Simulation summary

formula	space group	case	functional	remark	result
SnSi2	#74	ε_biax = -1.5% in the (001) plane	MS-B86bl	-	average DOS within approximately ±0.2 eV of the Fermi level 0.121 states/eV per atom
ordered LiMgSb0.5As0.5	#99	-	PBEsol+D3	without LO-TO splitting	top zone-centre optical mode 382 1/cm
CaCuP	P63/mmc	-	AM05	-	atomic volume 18.1 Å³ per atom
ordered Cd2Sn0.5Ge0.5O4	#12	(010) in-plane biaxial strain of +1.5%, no out-of-plane cell relaxation	r2SCAN meta-GGA	-	theoretical energy band gap 0.73 eV